1. Cr2PSe6 (space group P-31m): r2SCAN+rVV10 shear modulus 15.0 GPa, Young's modulus (Y) 40.4 GPa, transverse contraction ratio 0.35, density 5.38 g/cm³, B 37.4 GPa, AU 4.7
2. NaCaMnBr6 (space group P312): r2SCAN+U+rVV10 average volume per atom 29.4 Å3/atom
3. C13H13NO2 (space group P-1): r2SCAN+rVV10 occupation n_2p per N atom 3.6, normalized first moment of the occupied N 2p projected density of states about the VBM -3.25 eV
4. NbV8Mo3 (space group P3m1): DFT-r2SCAN reflectivity for light of wavelength 450 nm 61 %, reflectivity for light of wavelength 550 nm 62 %, reflectivity for light of wavelength 633 nm 61 %, reflectivity for light of wavelength 650 nm 61 %
5. Ta2NbRu (space group Fm-3m): DFT-r2SCAN mean atoms-in-molecules (AIM) charge on Ta 0.68 e, mean atoms-in-molecules (AIM) charge on Nb 0.11 e, mean atoms-in-molecules (AIM) charge on Ru -1.48 e
6. Cs2TlZn2F7 (space group I4/mmm): DFT-r2SCAN distance between the nearest zinc and fluorine atoms 1.99 Å, distance between the nearest thallium and fluorine atoms 2.92 Å, distance between the nearest cesium and fluorine atoms 2.98 Å
7. C13H18BF4NO2 (space group P21): r2SCAN+rVV10 shifted to the HSE06 gap photon energy at which the direct absorption coefficient reaches 1 μm⁻¹ 5.40 eV, calculated energy difference ΔE (absorption onset minus band gap) 0.03 eV, photon energy at which the direct absorption coefficient reaches 10 μm⁻¹ 5.53 eV, optical absorption coefficient for vertical transitions at a wavelength of 589 nm 0.00 per μm, ideal PCE at 0.5 μm absorber thickness (direct transitions only) 0.0 %
8. Tl2OsCl6 (space group I4/mmm): r2SCAN+rVV10 E_f -1.00 eV per atom
9. Y5RuAg4 (space group P4/mmm): DFT-r2SCAN imaginary part of the interband dielectric function at 3 eV 6.8, imaginary part of the interband dielectric function at 5 eV 7.0
10. GeSb4Te6S (space group P-3m1): r2SCAN+rVV10 electron density-of-states effective mass 0.58 m₀, CB effective density of states at 300 K 1.1e+19 cm^-3, energy of the next conduction band above the lowest one 0.11 eV, effective mass of holes 0.13 m₀, hole density-of-states effective mass 0.13 m₀, VB effective density of states at 300 K 1.2e+18 cm^-3
11. V2PdPt (space group P4/mmm): DFT-r2SCAN bulk modulus K 189 GPa
12. MoNi12Ge3 (space group P4/mmm): DFT-r2SCAN EFG tensor eigenvalue Vzz for Mo 5.80 ×10²¹ V/m², η of the EFG at Mo 0.00, absolute value of eQV_zz/h at the molybdenum nucleus 3.08 MHz, highest pure quadrupole resonance frequency of molybdenum 0.925 MHz